{"compound": "electron-induced loss of a singly charged oxygen cation from gas-phase RuO3F leaving neutral RuO2F and 2 free electrons", "method": "r2SCAN-D4//ωB97X-D3(BJ)", "remark": "not checked against measurements", "thermochemical threshold at 0 K [eV]": 17.54}
{"compound": "gas-phase dissociative ionization e⁻ + SnH(NMe2)2 → Sn(NMe2)2 + H⁺ + 2 e⁻", "method": "r2SCAN-D4//ωB97X-D3(BJ)", "remark": "not checked against measurements", "thermochemical threshold at 0 K [eV]": 14.91}